First-principles data

At the GGA-PBEsol level, a (0001) film of La (about 15 Å thick, with Ce for the outermost La) shows a spin polarization near E_F of 34.85 % and a maximum site-projected spin moment of 0.772 μB.
According to rVV10, ZrNb2MoS8 (Pmm2, orthorhombic) has a spin polarization near E_F of 12.39 %, a G_H of 22.13 GPa, a VRH Young's modulus of 57.84 GPa, a highest Gamma-point phonon wavenumber of the calculated cell of 371.1 cm⁻¹, a maximum site-projected spin moment of 0.409 μB and a Hill-averaged Poisson ratio of 0.307.
At the GGA-PBEsol level, elemental iron (P6/mmm, hexagonal) (remark: doubtful) shows a spin polarization near E_F of 21.63 %.
At the GGA-PBEsol level, Co2Pt3Mn4 (C2/m, monoclinic) shows a spin polarization near E_F of 25.95 % and a maximum site-projected spin moment of 3.017 μB.
According to r²SCAN, neutral antisite Fe on the Pb sublattice in Sr2FePbO6 (P21/c, monoclinic) (calculated in a cell of 40 atoms) (remark: not the ground state; doubtful) has a spin polarization near E_F of 65.88 %.
According to r2SCAN+rVV10, a neutral vacancy on the P sublattice in CaCo4P2 (P42/mnm, tetragonal) (calculated in a cell of 28 atoms) has a spin polarization near E_F of -34.53 % and a maximum site-projected spin moment of 1.670 μB.
At the r2SCAN+rVV10 level, Mn on the Ti site in HfTiIr4Zn2 (P4/mmm, tetragonal) (1 of 4 replaced) shows a spin polarization near E_F of 41.14 %, a total magnetic moment per cell of 3.657 μB and a maximum site-projected spin moment of 3.690 μB.
At the GGA-PBEsol level, the (100) surface of EuZn2Sn2 (P4/nmm) (6.8 Å film) shows a spin polarization near E_F of 69.84 % and a maximum site-projected spin moment of 6.893 μB.
According to GGA-PBEsol, Fe on the Mn site in L21 MnCo2Ge (1 of 8 replaced) (remark: doubtful: the average over energy may be far from the value at the Fermi level itself, and can even change the other way) has a spin polarization near E_F of 41.22 %.
At the GGA-PBEsol level, the (111) facet of TmPt3 (Pm-3m, cubic) (4.7 Å thick film) shows a spin polarization near E_F of -63.45 % and a maximum site-projected spin moment of 1.511 μB.
At the GGA-PBEsol level, Al on the Mn site in BaMn2PAs (I4mm, tetragonal) (1 of 10 replaced) shows a spin polarization near E_F of -16.01 %, a total magnetic moment per cell of 14.68 μB and a maximum site-projected spin moment of 1.958 μB.
At the GGA-PBEsol level, Y2Co4Si3P (P4mm, tetragonal) (remark: doubtful: the average over energy may be far from the value at the Fermi level itself, and can even change the other way) shows a spin polarization near E_F of 6.32 %.
At the DFT-LDA level, Mn on the Sc site in ScAl2Si2 (P-3m1, trigonal) (dopant: Mn, 16.7%) shows a spin polarization near E_F of -5.30 %, a total magnetic moment per cell of 3.954 μB and a maximum site-projected spin moment of 3.460 μB.
At the r²SCAN level, MgCr5TeSe7 (R3m, rhombohedral) shows a spin polarization near E_F of 98.93 %, a maximum site-projected spin moment of 3.803 μB and an E_mix (ref. MgCr5Te8 and MgCr5Se8, both F-43m) of 15.47 meV atom⁻¹.
At the GGA-PBEsol level, the (110) facet of ordered Zr0.5Ti0.5Fe (P4/mmm, tetragonal) (6.4 Å thick film) (remark: doubtful) shows a spin polarization near E_F of -45.59 %.
At the r²SCAN level, the (110) facet of Sc4CoNi3 (P4/mmm, tetragonal) (11.0 Å thick film) shows a spin polarization near E_F of 6.05 % and a maximum site-projected spin moment of 1.435 μB.
According to GGA-PBEsol, ZrTaCo3Ni (R3m, rhombohedral) has a spin polarization near E_F of -3.38 %, a maximum site-projected spin moment of 0.096 μB and an E_mix (ref. ZrTaCo4 and ZrTaNi4, both F-43m) of 3.237 meV atom⁻¹.
According to r2SCAN+rVV10, the (100) surface of MoIr2Co (I4/mmm) (3.8 Å film) (remark: doubtful) has a spin polarization near E_F of 18.35 %.
At the r²SCAN level, Zn on the Ni site (next to 6 Co and 6 Ni) in Co3Ni3Cu4 (P3m1, trigonal) (dopant: Zn, 16.7%) (remark: doubtful) shows a spin polarization near E_F of -52.95 %.
At the HISS level, the (110) facet of EuHg (Pm-3m, cubic) (13.4 Å thick film) shows a spin polarization near E_F of -6.32 % and a maximum site-projected spin moment of 7.059 μB.
At the GGA-PBEsol level, a substitutional vanadium atom in nickel (1 of 27 replaced) shows a spin polarization near E_F of -51.11 % and a maximum site-projected spin moment of 0.615 μB.
At the r²SCAN level, the (101) facet of Ti5Co3Al2 (P4/mmm, tetragonal) (11.3 Å thick film) (remark: doubtful) shows a spin polarization near E_F of 30.39 % and a maximum site-projected spin moment of 1.480 μB.
According to r²SCAN, Sr3Mn2NiO9 (P-3m1, trigonal) has a spin polarization near E_F of 26.06 % and a maximum site-projected spin moment of 2.646 μB.
According to GGA-PBEsol, the (100) facet of TiAgIn (C2/m, monoclinic) (7.1 Å thick film) (remark: doubtful) has a spin polarization near E_F of 12.53 %.